DFT results

r²SCAN gives an O atom (bonded to 2 Ga and 1 Zn; 2.70 Å from the defect) at interstitial H (charge -1; as a hydroxyl; nearest metals Zn at 2.5 Å, Ga at 2.5 Å, Ga at 2.6 Å, Ga at 2.6 Å and Ga at 2.8 Å) in amorphous oxide of Ga and Zn in the atomic ratio 5:1 (remark: such values missed their lab check; a learned potential made the glass; metals trap two of the electrons) a quadrupole coupling C_Q of ¹⁷O of 5.85 MHz and a field-gradient asymmetry η of 0.57. r²SCAN gives an O atom (bonded to 2 Ga and 1 Zn; 3.29 Å from the defect) at an O vacancy holding one H (charge -1; as H on metal; the missing O was bonded to 2 In, 1 Ga and 1 Zn; nearest metals Ga at 1.9 Å, Zn at 2.1 Å, In at 2.2 Å, In at 2.4 Å and In at 3.6 Å) in amorphous mixed oxide of indium, gallium and zinc in the atomic proportions 3:2:1 (remark: such values missed their lab check; a learned potential made the glass; it may ionize in a larger cell; metals trap two of the electrons, and in HSE06 such forms are almost never as stable as charge +1) a quadrupole coupling C_Q of ¹⁷O of 5.58 MHz and a field-gradient asymmetry η of 0.12. LAK on r2SCAN geometries gives an O atom (bonded to 3 Ga at 1.86 to 1.90 Å) in amorphous Ga-Zn oxide (Ga:Zn = 1:1) (defect-free, quenched sample 6) (remark: such values missed their lab check; a learned potential made the glass) a quadrupole coupling C_Q of ¹⁷O of 5.43 MHz. r²SCAN gives an O atom (bonded to 3 Ga; 3.94 Å from the defect) at interstitial H (charge -1; as H on metal; nearest metals Ga at 1.6 Å, Ga at 2.9 Å, In at 3.4 Å, In at 3.4 Å and Ga at 3.5 Å) in amorphous oxide of In and Ga in the atomic ratio 1:5 (remark: such values missed their lab check; a learned potential made the glass; usually not the lowest form at this charge) a quadrupole coupling C_Q of ¹⁷O of 5.53 MHz and a field-gradient asymmetry η of 0.15. LAK on r2SCAN geometries gives an O atom (bonded to 3 Ga; 3.08 Å from the defect) at an O vacancy with two H 3.5 and 4.1 Å away (charge 0; as two H on metals; the missing O was bonded to 1 In and 2 Ga; the metals nearest to the vacant site are Ga at 2.0 Å, In at 2.0 Å, Ga at 2.3 Å, In at 3.0 Å and In at 3.5 Å) in amorphous oxide of In and Ga in the atomic ratio 1:2 (remark: such values missed their lab check; a learned potential made the glass) a quadrupole coupling C_Q of ¹⁷O of 5.05 MHz. HSE06 on r2SCAN geometries gives an O atom (bonded to 1 In and 2 Ga; 3.37 Å from the defect) at interstitial H (charge -1; as a hydroxyl; nearest metals Zn at 2.4 Å, Ga at 2.5 Å, Zn at 2.6 Å, Ga at 2.6 Å and In at 3.1 Å) in amorphous mixed oxide of indium, gallium and zinc in the atomic proportions 1:4:1 (remark: such values missed their lab check; a learned potential made the glass; metals trap two of the electrons, and in HSE06 such forms are almost never as stable as charge +1; includes a lasting rearrangement of the glass) a quadrupole coupling C_Q of ¹⁷O of 5.51 MHz. LAK on r2SCAN geometries predicts that an O atom (bonded to 2 Ga and 2 Zn; 3.33 Å from the defect) at interstitial H (charge -1; as a hydroxyl; nearest metals Zn at 2.4 Å, Ga at 2.4 Å, Ga at 2.4 Å, Zn at 2.5 Å and Ga at 2.6 Å) in amorphous oxide of Ga and Zn in the atomic ratio 2:1 (remark: such values missed their lab check; a learned potential made the glass; metals trap two of the electrons; includes a lasting rearrangement of the glass) has a quadrupole coupling C_Q of ¹⁷O of 2.27 MHz. LAK on r2SCAN geometries gives an O atom (bonded to 1 In and 3 Zn; 3.55 Å from the defect) at an O vacancy holding one H (charge +1; as H on metal; the missing O was bonded to 2 In and 1 Zn; nearest metals Zn at 2.0 Å, In at 2.1 Å, In at 2.5 Å, Zn at 2.8 Å and Zn at 3.2 Å) in amorphous oxide of In and Zn in the atomic ratio 1:5 (remark: such values missed their lab check; a learned potential made the glass) a quadrupole coupling C_Q of ¹⁷O of 1.14 MHz. r2SCAN with semicore states predicts that an O atom (bonded to 2 In and 1 Ga at 1.85 to 2.32 Å) in amorphous oxide of In and Ga in the atomic ratio 2:1 (defect-free, melt-quenched sample 4) (remark: such values missed their lab check; a learned potential made the glass) has a quadrupole coupling C_Q of ¹⁷O of 4.72 MHz. LAK on r2SCAN geometries predicts that an O atom (bonded to 1 In and 2 Ga; 3.97 Å from the defect) at an O vacancy holding one H (charge +1; as H on metal; the missing O was bonded to 1 In, 1 Ga and 2 Zn; nearest metals Zn at 1.9 Å, Zn at 2.0 Å, Ga at 2.1 Å, In at 2.4 Å and In at 3.3 Å) in amorphous mixed oxide of indium, gallium and zinc in the atomic proportions 2:3:1 (remark: such values missed their lab check; a learned potential made the glass) has a quadrupole coupling C_Q of ¹⁷O of 4.39 MHz. r²SCAN gives an O atom (bonded to 2 Ga and 2 Zn; 3.48 Å from the defect) at an O vacancy holding one H (charge -1; as H on metal; the missing O was bonded to 1 In, 1 Ga and 1 Zn; nearest metals Zn at 1.7 Å, Ga at 1.7 Å, In at 2.3 Å, In at 2.8 Å and Zn at 3.2 Å) in amorphous mixed oxide of indium, gallium and zinc in the atomic proportions 2:1:3 (remark: such values missed their lab check; a learned potential made the glass; it may ionize in a larger cell; metals trap two of the electrons, and in HSE06 such forms are almost never as stable as charge +1) a quadrupole coupling C_Q of ¹⁷O of -2.85 MHz and a field-gradient asymmetry η of 0.73. r2SCAN with semicore states gives an O atom (bonded to 2 In, 1 Ga and 1 Zn at 1.85 to 2.30 Å) in amorphous InGaZnO4 (cooled at 3 K/ps) (defect-free, quenched sample 6) (remark: such values missed their lab check; a learned potential made the glass) a quadrupole coupling C_Q of ¹⁷O of 1.86 MHz.